Calculated properties

Calculations on InGa3Al2N6 (space group P31m, #157) with MVS yield a mean electron effective mass of 0.23 m_e. Calculations on a neutral Pt-on-Fe antisite (14-fold site) in FePtNi (space group P4mm) (24-atom cell) with r2SCAN yield a density of states within about 0.4 eV of the Fermi level of 0.877 states/eV per atom, a spin polarisation near the Fermi level of -60.75 %, a net spin moment of the cell of 29.91 μB and a largest spin moment on one atom of 3.171 μB.